crystal  symmetry  system  method  remark  result
clean AlN(10-10) surface  -  ordered monolayer of the sulfonic acid C4H10O3S (R-SO3H → RSO3* + H*, R = butyl, H* on a surface anion), packing density 4.32 molecules/nm², 2 per supercell  optB88-vdW on rev-vdW-DF2 geometries  not checked against measurements  reaction energy per molecule (from the uncoated surface and the gas, negative if favourable) -4.89 eV
amorphous mixed oxide of indium, gallium and zinc in the atomic proportions 10:1:1  -  In atom (with a share of the trapped electrons; neighbours O at 2.14, 2.20, 2.22 and 2.35 Å; nearest metal In at 2.92 Å; 1.78 Å from the defect) at an O vacancy with one H 2.1 Å away (charge -1; as H on metal; the missing O was bonded to 3 In and 1 Zn; the metals nearest to the vacant site are In at 1.6 Å, In at 1.8 Å, Zn at 2.4 Å, In at 2.8 Å and In at 3.5 Å)  HSE06 ΔSCF on r2SCAN geometries  not checked against measurements; a learned potential made the glass; it may ionize in a larger cell; metals trap two of the electrons, and in HSE06 such forms are almost never as stable as charge +1; without the cell's charged background, about 0.2 eV higher per unit of positive charge  core-level In 3d binding-energy shift (relative to its element's mean in the defect-free film) -0.28 eV
(001)-oriented anatase TiO2 after surface hydroxylation (4.7 × 10¹⁴ terminal OH groups/cm²)  -  C atom (in C12H21O2Ti; bonded to 3 C and Ti; one of 5 alike) of the adsorbed product of the step O-H* + Ti(C5Me5)(OMe)3 → O-Ti(C5Me5)(OMe)2* + MeOH, at a coverage of 0.78/nm²  PBEsol ΔSCF on r2SCAN+rVV10 geometries  not checked against measurements; the real surface's full reconstruction is left out; the product may have lower forms  core-level C 1s binding-energy shift (relative to C bonded to 3 C and Ti in gaseous Ti(C5Me5)(OMe)3) 0.17 eV
amorphous Ga-Zn oxide (Ga:Zn = 2:1)  -  O atom (neighbours Ga at 1.81 Å (which has 4 O), Ga at 1.86 Å (4 O), Zn at 1.99 Å (4 O)), defect-free, quenched sample 6, 1 eV broadening, energy scale calibrated to ZnO's measured peak  r2SCAN with a full core hole  such values missed their lab check; a learned potential made the glass  onset of the O K-edge absorption (where the cross-section reaches 0.25 Mb) 532.84 eV; centroid of the O K-edge absorption (over 528 to 548 eV) 538.86 eV; peak energy of the O K-edge absorption (1st of 3 peaks) 534.5 eV; peak energy of the O K-edge absorption (2nd of 3 peaks) 537.4 eV; peak energy of the O K-edge absorption (3rd of 3 peaks) 545.7 eV
oxygen-deficient ferroelectric o-phase HfO2 (Pca2_1), uncompensated, O-site vacancy fraction 3.12%  -  (111) film, in-plane strain +2% (biaxial), Hf32O62 cell, uniform P → −P via Pbcm, O ions crossing cation planes  r2SCAN+rVV10  this method missed its lab check; real films switch at far lower fields  intrinsic coercive field from the path's steepest slope (forward) 17.2 MV/cm; intrinsic coercive field from the path's steepest slope (backward) 17.2 MV/cm
amorphous In-Ga-O with In:Ga = 1:2  -  O atom (bonded to 1 In and 3 Ga at 1.90 to 2.26 Å), sample 6, generated by quenching, no defect introduced  r2SCAN  such values missed their lab check; a learned potential made the glass; the sign means little, as η is near 1  quadrupole coupling C_Q of ¹⁷O 1.59 MHz; field-gradient asymmetry η 0.90
reaction Rh(C2H4)2(acac)* → Rh(C2H4)(acac)* + C2H4* on Rh(211) precovered with 5.6 CH3 per nm²  -  1.78 nm² cell, acac: acetylacetonate  r2SCAN+rVV10//rev-vdW-DF2  the same calculation in rev-vdW-DF2 missed its lab check on clean surfaces' barriers; DFT didn't follow the whole path; the slab's lower magnetic state isn't used  activation barrier from the adsorbed reactant 0.36 eV; energy of the transition state relative to the gas-phase reactant -1.21 eV
cubic InAl3As4  P-43m  Ta(i), alloy with an ordered atomic arrangement  r2SCAN  -  Bader charge of the Ta atom (defect charge +2) 0.74 e; Bader charge of the Ta atom (defect charge +1) 0.48 e; Bader charge of the Ta atom (defect charge 0) 0.17 e; Bader charge of the Ta atom (defect charge -1) -0.10 e
corundum (aluminium oxide)  -  Mo(Al), charge +1, spin 1, about C1 symmetry, nucleus: Al with 6 O at 1.85 to 1.98 Å, 3.55 Å from the atom with the most spin, mean of 2 alike  PBEsol on HSE06 geometries  the isotropic part lacks core polarization  isotropic ²⁷Al hyperfine coupling a 7.05 MHz; axial ²⁷Al hyperfine coupling b (A∥ = a + 2b) 0.77 MHz
tetragonal zirconium oxide (ZrO2)  P42/nmc  Co(Zr)  r2SCAN with HSE06 band edges  less sure for a partly filled d or f shell; a lower state may be missing; the host's gap may be too narrow; this method missed its lab check  transition level above valence band (-2/-4) 5.34 eV; transition level below conduction band (-2/-4) 0.37 eV
GaAs(110), with one OH on each top Ga and one H on each top As  -  band of the torsion of OH bonded to Ga (one mode per cell) at the reacting site after the step O-H* + SiMe3(NMe2) → O-SiMe3* + HNMe2, 1.4 nm² cell  PBEsol  not checked against measurements; the product may have lower forms  infrared intensity (per cell, field normal to the surface) 5.4 km/mol
4H-silicon carbide  P63mc  B(Si)-Mg(Si) associate, Si_k–Si_k site pair, M(q = -1) = 2 μ_B, M(q = -2) = 1 μ_B  r2SCAN  the spin is unsure; such barriers missed their lab check, and real ones can be far lower  Marcus capture barrier (hole capture at charge -2) 0.31 eV